First-principles data

At the r²SCAN level, the recoil ejection of Mo from the surface of bare β-Mo2N(001) (Mo recoil perpendicular to and away from the surface, site 0.43 Å below the outermost atom, 2 Mo–N surface bonds, cell area 1.44 nm², 0 K) shows a mean length of its Mo-N bonds to the surface before the kick of 2.17 Å, a Bader effective charge of the struck molybdenum atom before momentum transfer of 0.56 e and a mean Bader charge ⟨q_N⟩ of its bonding partners before the recoil of -1.36 e.